First-principles data

Calculations on a neutral Ti vacancy (site 3 of 3) in TaTi5C4Si2 in P-3m1 (48-atom cell, from the pure elements) with r²SCAN yield a formation energy of 7.8 eV.

Calculations on the neutral V<sub>In</sub> defect in In<sub>2</sub>GaAlAs<sub>4</sub> in P-4m2, No. 115 (32-atom supercell, referenced to the pure elements) with PBEsol yield a formation energy of 3.3 eV.

With PBEsol, we obtain for the neutral V<sub>O</sub> defect in SrSbAsO<sub>6</sub> in P312, No. 149 (27-atom supercell, referenced to the pure elements) a formation energy of 3.3 eV.

Calculations on a neutral Ca interstitial in Ca2TiRh4As3 in P-4m2 (30-atom cell, from the pure elements) with PBEsol yield a formation energy of 2.9 eV.

Calculations on the neutral V<sub>Bi</sub> defect in BiP in P2/m, No. 10 (in the bismuth-rich limit, using a cell of 32 atoms) with PET-OMat-S (machine-learned potential) (remark: doubtful: it relaxed to a cell whose proportions differ from the given one's by over 8%) yield a formation energy of 1.2 eV.

Calculations on a neutral Ir vacancy in Ta7Ir in Pm-3 (32-atom cell, Ta-rich) with r²SCAN yield a formation energy of 4.1 eV.

With SCAN, we obtain for the neutral Hg<sub>Te</sub> defect in Cd<sub>2</sub>Hg<sub>2</sub>S<sub>3</sub>Te in Pm, No. 6 (32-atom supercell, referenced to the pure elements) (remark: doubtful: it includes the strain energy of another functional's geometry) a formation energy of 1.1 eV.

Calculations on the neutral Te<sub>Hg</sub> defect in CsRbHgTe in F-43m, No. 216 (32-atom supercell, referenced to the pure elements) with TM (remark: doubtful: it includes the strain energy of another functional's geometry) yield a formation energy of 0.7 eV.

With SG4, we obtain for the neutral V<sub>B</sub> defect in Hf<sub>4</sub>BN<sub>3</sub> in Pm-3m, No. 221 (32-atom supercell, referenced to the pure elements) a formation energy of 0.9 eV.

With PBEsol, we obtain for the neutral V<sub>Y</sub> defect (next to 6 Ga, 1 Pd and 7 Pt) in Y<sub>2</sub>Pt<sub>3</sub>PdGa<sub>2</sub> in P3m1, No. 156 (32-atom supercell, referenced to the pure elements) a formation energy of 4.7 eV.

With rev-vdW-DF2, we obtain for the neutral V<sub>Sn</sub> defect in HgSnSe in Cmme, No. 67 (24-atom supercell, referenced to the pure elements) a formation energy of 1.2 eV.

With r²SCAN+D4+SOC, we obtain for a neutral Te-on-Se antisite (site 3 of 4) in MgZn2Se2Te in P3m1 (48-atom cell, from the pure elements) a formation energy of 1.1 eV.

With PBEsol, we obtain for a neutral Ta-on-Mo antisite (site 5 of 5) in TaWMo5 in I4mm (35-atom cell, from the pure elements) a formation energy of 0.0 eV.

Calculations on the neutral Nb<sub>Hf</sub> defect in HfNb<sub>2</sub>VC<sub>4</sub> in I4/mmm, No. 139 (32-atom supercell, referenced to the pure elements) with LDA (remark: doubtful: it includes the strain energy of another functional's geometry) yield a formation energy of 1.0 eV.

With PBEsol, we obtain for the neutral Vac<sub>Ni</sub> defect (next to 1 Si and 7 V) in V<sub>3</sub>CoNi<sub>2</sub>Si<sub>3</sub> in P3m1, No. 156 (36-atom supercell, referenced to the pure elements) a formation energy of 0.8 eV.

Calculations on the neutral V<sub>Te</sub> defect (next to 2 Cd and 2 Zn) in Cd<sub>3</sub>ZnS<sub>3</sub>Te in P1, No. 1 (32-atom supercell, referenced to the pure elements) with r²SCAN+SOC (remark: doubtful: it includes the strain energy of another functional's geometry) yield a formation energy of 2.7 eV.